DFT results

Task: estimate the r2SCAN result for Li₂Ba₂Mg₂Al₂GeSiN₈ (P1).
Answer: rigidity modulus 79 GPa and tensile modulus 192 GPa